Computed values

| Crystal | Symmetry | Case | Functional | Remark | Result |
|---|---|---|---|---|---|
| SrNiTeO$_6$ | P312, No. 149 | +3.6% biaxial strain in the (0001) plane, other dimensions held | GGA-PBEsol | doubtful | static k value 12.4 |
| SnS | Pnma, No. 62 | +2.4% uniaxial strain along [001], other dimensions held | r²SCAN | doubtful: it relaxed to a cell whose proportions differ from the given one's by over 8% | strain energy per atom 1.155 meV per atom; uniaxial stress (+ tensile, − compressive) 0.647 GPa |